Simulation summary

PET-OMat-S (machine-learned potential) gives barium silver palladium antimonide (Ba2Ag2Pd2Sb3) (space group I-4m2) a Voigt–Reuss–Hill shear modulus of 20.96 GPa, a Young's modulus (Voigt–Reuss–Hill average) of 55.21 GPa, a c11 of 80.68 GPa, a c12 of 26.01 GPa, a c13 of 39.29 GPa and a c33 of 84.34 GPa.
PBEsol gives lead bismuth oxide (PbBi2O6) (space group P-31m) a Voigt–Reuss–Hill shear modulus of 35.75 GPa, a Young's modulus (Voigt–Reuss–Hill average) of 93.92 GPa, a c11 of 176.3 GPa, a c12 of 97.04 GPa and a c13 of 55.27 GPa.
SevenNet-l3i5 (machine-learned potential) predicts that Cd4Bi3SbO14 (space group C2/m) has a Voigt–Reuss–Hill shear modulus of 52.49 GPa, a Young's modulus (Voigt–Reuss–Hill average) of 137.1 GPa, a VRH Poisson's ratio of 0.305, a polycrystalline P-wave velocity of 4.969 km s⁻¹, a vt (polycrystal) of 2.630 km s⁻¹ and a Debye temperature from elastic constants of 361.9 K.
MACE-MPA-0 (machine-learned potential) gives cerium iridium rhodium boride (Ce2IrRh5B2) (space group I4/mmm) a Voigt–Reuss–Hill shear modulus of 59.26 GPa, a Young's modulus (Voigt–Reuss–Hill average) of 161.6 GPa, a c11 of 274.5 GPa, a c12 of 173.8 GPa, a c13 of 139.8 GPa and a c33 of 316.2 GPa.
MACE-MPA-0 (machine-learned potential) predicts that ScRh2Ga intermetallic (space group Cmcm) has a Voigt–Reuss–Hill shear modulus of 44.94 GPa, a Young's modulus (Voigt–Reuss–Hill average) of 120.4 GPa, a VRH Poisson's ratio of 0.339, a polycrystalline P-wave velocity of 4.687 km s⁻¹, a vt (polycrystal) of 2.312 km s⁻¹ and a Debye temperature from elastic constants of 307.8 K.
PET-OMAD-S (machine-learned potential) gives ordered Ga2Al1.5In0.5As3Bi (space group Cm) a Voigt–Reuss–Hill shear modulus of 28.57 GPa, a Young's modulus (Voigt–Reuss–Hill average) of 73.10 GPa, a VRH Poisson's ratio of 0.279, a polycrystalline P-wave velocity of 4.135 km s⁻¹, a vt (polycrystal) of 2.288 km s⁻¹ and a Debye temperature from elastic constants of 257.8 K.
PET-MAD-S 1.6 (machine-learned potential) gives Ca3Tl4Al2 (space group C2/m) a Voigt–Reuss–Hill shear modulus of 22.49 GPa, a Young's modulus (Voigt–Reuss–Hill average) of 56.73 GPa, a VRH Poisson's ratio of 0.261, a polycrystalline P-wave velocity of 3.169 km s⁻¹, a vt (polycrystal) of 1.801 km s⁻¹ and a Debye temperature from elastic constants of 200.2 K.
MACE-MPA-0 (machine-learned potential) gives TaNb2W4Mo intermetallic (space group R-3m) a Voigt–Reuss–Hill shear modulus of 105.3 GPa, a Young's modulus (Voigt–Reuss–Hill average) of 282.8 GPa, a c11 of 434.7 GPa, a c12 of 221.8 GPa, a c13 of 246.7 GPa and a c33 of 391.4 GPa.
PET-OMat-S (machine-learned potential) predicts that tantalum aluminum carbide (TaAl2C2) (space group P6_3/mmc) has a Voigt–Reuss–Hill shear modulus of 76.71 GPa, a Young's modulus (Voigt–Reuss–Hill average) of 198.2 GPa, a c11 of 336.2 GPa, a c12 of 48.92 GPa, a c13 of 93.49 GPa and a c33 of 283.0 GPa.
PET-OMat-S (machine-learned potential) gives Mo2Co5NiAl4 intermetallic (space group I4/mmm) a Voigt–Reuss–Hill shear modulus of 102.0 GPa, a Young's modulus (Voigt–Reuss–Hill average) of 260.1 GPa, a c11 of 320.1 GPa, a c12 of 103.8 GPa, a c13 of 161.4 GPa and a c33 of 244.1 GPa.
MACE-MPA-0 (machine-learned potential) gives Sc2LiCu2 intermetallic (space group I4/mmm) (at the lattice parameters of Sc2PtCu2) a Voigt–Reuss–Hill shear modulus of 30.61 GPa, a Young's modulus (Voigt–Reuss–Hill average) of 80.57 GPa, a c11 of 101.5 GPa, a c12 of 64.03 GPa, a c13 of 58.36 GPa and a c33 of 93.84 GPa.
SevenNet-0 (machine-learned potential) predicts that Nb7Mo intermetallic (space group P4/mmm) has a Voigt–Reuss–Hill shear modulus of 9.71 GPa, a Young's modulus (Voigt–Reuss–Hill average) of 28.64 GPa, a c11 of 234.0 GPa, a c12 of 173.9 GPa, a c13 of 170.8 GPa and a c33 of 228.8 GPa.
r2SCAN predicts that Cs2SrClI3 (space group Immm) (on the lattice of Cs2CaClI3) has a Voigt–Reuss–Hill shear modulus of 5.20 GPa, a Young's modulus (Voigt–Reuss–Hill average) of 14.33 GPa, a VRH Poisson's ratio of 0.378, a polycrystalline P-wave velocity of 2.606 km s⁻¹ and a vt (polycrystal) of 1.153 km s⁻¹.
PBEsol gives AlGa4BN6 (space group P3m1) (remark: doubtful: the cell is unstable against strain in DFT) a Voigt–Reuss–Hill shear modulus of 68.46 GPa, a Young's modulus (Voigt–Reuss–Hill average) of 184.8 GPa, a c11 of 280.2 GPa, a c12 of 216.9 GPa, a c13 of 96.29 GPa and a c33 of 474.2 GPa.
MACE-MPA-0 (machine-learned potential) gives Pt3Ag2Cu2 (space group C2/m) a Voigt–Reuss–Hill shear modulus of 45.28 GPa, a Young's modulus (Voigt–Reuss–Hill average) of 123.0 GPa, a VRH Poisson's ratio of 0.358, a polycrystalline P-wave velocity of 3.775 km s⁻¹, a vt (polycrystal) of 1.776 km s⁻¹ and a Debye temperature from elastic constants of 239.5 K.
PET-OMat-S (machine-learned potential) predicts that CsRb2TcO4 (space group I-4) has a Voigt–Reuss–Hill shear modulus of 8.00 GPa, a Young's modulus (Voigt–Reuss–Hill average) of 21.84 GPa, a c11 of 55.69 GPa, a c12 of 19.90 GPa, a c13 of 20.90 GPa and a c33 of 25.83 GPa.
SevenNet-l3i5 (machine-learned potential) gives palladium selenide (Pd3Se2) (space group R32) a Voigt–Reuss–Hill shear modulus of 15.01 GPa, a Young's modulus (Voigt–Reuss–Hill average) of 42.03 GPa, a c11 of 102.7 GPa, a c12 of 75.43 GPa, a c13 of 50.85 GPa and a c33 of 85.87 GPa.
PET-OMat-S (machine-learned potential) predicts that ZrNi7 intermetallic (space group P-6m2) has a Voigt–Reuss–Hill shear modulus of 62.12 GPa, a Young's modulus (Voigt–Reuss–Hill average) of 167.3 GPa, a c11 of 264.2 GPa, a c12 of 147.2 GPa, a c13 of 125.9 GPa and a c33 of 313.2 GPa.
SevenNet-0 (machine-learned potential) gives W2Mo4AlGa (space group P1) a Voigt–Reuss–Hill shear modulus of 87.97 GPa, a Young's modulus (Voigt–Reuss–Hill average) of 236.6 GPa, an ω_max(Γ) of the simulation cell of 316.4 cm^-1, an energy relative to the Pmmm ordering of -2.026 meV atom⁻¹, a VRH Poisson's ratio of 0.345 and a polycrystalline P-wave velocity of 5.719 km s⁻¹.
PET-OMat-S (machine-learned potential) predicts that ordered Ga0.6Al0.4P0.8Sb0.2 (space group Cm) has a Voigt–Reuss–Hill shear modulus of 41.19 GPa, a Young's modulus (Voigt–Reuss–Hill average) of 103.1 GPa, a VRH Poisson's ratio of 0.251, a Vickers hardness (empirical model) of 6.220 GPa, a polycrystalline P-wave velocity of 5.736 km s⁻¹ and a vt (polycrystal) of 3.306 km s⁻¹.
PET-MAD-S 1.6 (machine-learned potential) predicts that Ag3GeS4 (space group Pmn2_1) has a Voigt–Reuss–Hill shear modulus of 7.44 GPa, a Young's modulus (Voigt–Reuss–Hill average) of 21.23 GPa, a VRH Poisson's ratio of 0.427, a polycrystalline P-wave velocity of 3.473 km s⁻¹, a vt (polycrystal) of 1.238 km s⁻¹ and a Debye temperature from elastic constants of 148.5 K.
PET-OMat-S (machine-learned potential) gives ordered Hf0.5Ti1.5N (space group P4mm) a Voigt–Reuss–Hill shear modulus of 108.4 GPa, a Young's modulus (Voigt–Reuss–Hill average) of 268.7 GPa, a c11 of 329.3 GPa, a c12 of 113.6 GPa, a c13 of 109.7 GPa and a c33 of 239.4 GPa.
PET-OMAD-S (machine-learned potential) predicts that TlSe-type thallium indium disulfide (space group I4/mcm) has a Voigt–Reuss–Hill shear modulus of 13.80 GPa, a Young's modulus (Voigt–Reuss–Hill average) of 36.03 GPa, a c11 of 49.63 GPa, a c12 of 15.30 GPa, a c13 of 16.09 GPa and a c33 of 94.76 GPa.
r2SCAN predicts that copper thallium sulfide (CuTlS2) (space group P-4m2) has a Voigt–Reuss–Hill shear modulus of 22.50 GPa, a Young's modulus (Voigt–Reuss–Hill average) of 60.41 GPa, a c11 of 104.8 GPa, a c12 of 34.29 GPa, a c13 of 54.35 GPa and a c33 of 80.35 GPa.
PET-OMAD-S (machine-learned potential) predicts that Ga8N4As3Sb (space group P3m1) has a Voigt–Reuss–Hill shear modulus of 29.73 GPa, a Young's modulus (Voigt–Reuss–Hill average) of 79.92 GPa, a c11 of 112.4 GPa, a c12 of 62.65 GPa, a c13 of 65.71 GPa and a c33 of 169.7 GPa.
r2SCAN gives BeSiSb2 (space group Amm2) a Voigt–Reuss–Hill shear modulus of 38.79 GPa, a Young's modulus (Voigt–Reuss–Hill average) of 95.77 GPa, a VRH Poisson's ratio of 0.234, a polycrystalline P-wave velocity of 4.872 km s⁻¹, a vt (polycrystal) of 2.869 km s⁻¹ and a Debye temperature from elastic constants of 325.0 K.
PET-OMAD-S (machine-learned potential) predicts that SrIn (space group Pm-3m) has a Voigt–Reuss–Hill shear modulus of 12.74 GPa, a Young's modulus (Voigt–Reuss–Hill average) of 33.59 GPa, a ΔE (vs. R-3m phase) of -93.02 meV atom⁻¹, a VRH Poisson's ratio of 0.319, a polycrystalline P-wave velocity of 3.015 km s⁻¹ and a vt (polycrystal) of 1.556 km s⁻¹.
PET-OMAD-S (machine-learned potential) predicts that SnY4SbS2 (space group P2/m) has a Voigt–Reuss–Hill shear modulus of 37.99 GPa, a Young's modulus (Voigt–Reuss–Hill average) of 97.38 GPa, a VRH Poisson's ratio of 0.282, a polycrystalline P-wave velocity of 4.714 km s⁻¹, a vt (polycrystal) of 2.599 km s⁻¹ and a Debye temperature from elastic constants of 297.4 K.
r2SCAN gives ZnGeO3 (space group R32) (on the lattice of NiGeO3) a Voigt–Reuss–Hill shear modulus of 86.94 GPa, a Young's modulus (Voigt–Reuss–Hill average) of 232.8 GPa, a c11 of 379.0 GPa, a c12 of 219.1 GPa and a c13 of 146.7 GPa.
PET-OMat-S (machine-learned potential) predicts that Ta2CoMo6 intermetallic (space group C2/m) has a Voigt–Reuss–Hill shear modulus of 82.87 GPa, a Young's modulus (Voigt–Reuss–Hill average) of 220.7 GPa, a VRH Poisson's ratio of 0.332, a polycrystalline P-wave velocity of 5.317 km s⁻¹, a vt (polycrystal) of 2.669 km s⁻¹ and a Debye temperature from elastic constants of 355.1 K.
SevenNet-0 (machine-learned potential) gives Zn5OTe4 (space group I-4) a Voigt–Reuss–Hill shear modulus of 15.99 GPa, a Young's modulus (Voigt–Reuss–Hill average) of 43.77 GPa, a c11 of 73.14 GPa, a c12 of 45.24 GPa, a c13 of 49.16 GPa and a c33 of 67.83 GPa.
MACE-MPA-0 (machine-learned potential) gives zirconium nickel germanide (ZrNi3Ge4) (space group Pm) a Voigt–Reuss–Hill shear modulus of 20.82 GPa, a Young's modulus (Voigt–Reuss–Hill average) of 58.67 GPa, a VRH Poisson's ratio of 0.409, a polycrystalline P-wave velocity of 4.250 km s⁻¹, a vt (polycrystal) of 1.667 km s⁻¹ and a Debye temperature from elastic constants of 225.8 K.